compound; space group; case; method; result
Ga2GeTe4; C2; -; r2SCAN+rVV10; formation energy per atom -0.22 eV per atom
triclinic BiOS; P-1; -; r2SCAN+rVV10; formation energy per atom -0.98 eV per atom
orthorhombic Be3SiO4; C222; -; r²SCAN; K_0 165 GPa
cubic VWCu2; F-43m; -; r²SCAN; formation energy per atom 0.45 eV per atom
Zr2TiBe3Si3; P63/mcm; -; r²SCAN; atomic volume 14.0 Å3/atom
orthorhombic TaOs8C; Cmcm; -; r²SCAN; K_0 395 GPa
monoclinic BaMoS3; P2_1/m; -; PET-MAD, harmonic, on a structure that the potential relaxed and DFT didn't; "MLIP-predicted lowest ω_opt(Γ) (< 0 if imaginary) 10 cm^-1; highest Γ-point phonon frequency without LO-TO splitting (machine-learning potential) 443 cm^-1; lowest phonon frequency at cell-doubling wavevectors from a machine-learning potential (negative if imaginary) 6 cm^-1; frequency of the most unstable phonon mode with a machine-learned interatomic potential (negative, or 0 if all modes are stable) 0 cm^-1; phonon ω_max (MLIP) 443 cm^-1; MLIP-predicted mean phonon wavenumber 214 cm^-1"
tetragonal Ru2TeO6; P4_2/mnm; -; r²SCAN; magnetic moment per atom 0.00 μB per atom
trigonal Li6MnV2O6; P-3m1; -; r2SCAN+U; "maximum magnetic moment on an individual atom 4.26 Bohr magnetons; magnetization 0.00 T; energy by which FM order is favored over the best competing order -107 meV per magnetic atom"
trigonal NbPdS3; P-31m; -; r2SCAN+rVV10; atomic volume 18.0 Å3/atom
rhombohedral Mg4Se3S; R3m; -; the RPA on formation and cohesion (on r2SCAN's orbitals); "cohesive energy in the random-phase approximation 3.47 eV per atom; formation energy from exact exchange plus RPA correlation (EXX+RPA) -1.56 eV per atom"
Ge5Se4S; R-3m; -; r2SCAN+rVV10; formation energy per atom -0.16 eV per atom
tetragonal FeRhAl2; I4/mmm; -; r²SCAN; formation energy per atom -0.68 eV per atom
tetragonal MoNi2Cu; P4/mmm; -; r²SCAN; atomic volume 11.9 Å3/atom
monoclinic Cu2ZnMnIn2O6; Pm; -; spin-polarised G0W0@HSE06; energy of the lowest unoccupied d state relative to the CBM (G0W0 on HSE06) 4.32 eV
trigonal ScZr2NbFe8; P3m1; (10-13) surface plane; r2SCAN+rVV10; surface energy 2.69 J/m2
monoclinic TaNb2O5; Cm; -; r²SCAN; atomic volume 11.9 Å3/atom
1T-NiTe2; P-3m1; (0001) surface plane, no spin; r2SCAN+rVV10; surface energy 0.32 J/m2
Cu2CoScO5; Cc; -; r2SCAN+U; "maximum magnetic moment on an individual atom 2.55 Bohr magnetons; magnetization 0.00 T; energy by which FM order is favored over the best competing order -38 meV per magnetic atom"
OsSbTe; P21/c; -; G0W0@r2SCAN (with r2SCAN's spin-orbit coupling added); "calculated lowest direct energy gap at the G0W0 level including spin–orbit interaction 1.40 eV; lowest direct bandgap relative to the fundamental bandgap (one-shot GW with spin-orbit interaction) 0.24 eV"
hexagonal LaCoNiIr3; P-6m2; (21-31) surface plane; r²SCAN; surface energy 2.15 J/m2
Y2TiVO6; P21/c; -; r2SCAN+U; formation energy per atom -3.47 eV per atom
SrTa3O4; P21/m; -; r²SCAN; "theoretical density 9.52 g/cm3; energy relative to the most stable decomposition products 97 meV per atom; atomization energy per atom 7.11 eV per atom; DOS at the Fermi level 0.24 per eV per atom"
orthorhombic CsCuFe2Se3S; Imm2; -; r²SCAN; K_0 48 GPa